Computed values

* freestanding (101)-oriented rutile TiO2 (P42/mnm) film 6 cation layers thick, 2×1 supercell (50 Å²), on top and bottom faces alike 1 sets each of 3 O replaced by 2 N: r2SCAN+rVV10 (remark: not checked against measurements; these methods wrongly put other TiO2 phases below rutile) energy relative to the bulk rutile (P42/mnm) phase and free NH3 and H2O at 0 K 663.3 meV per cation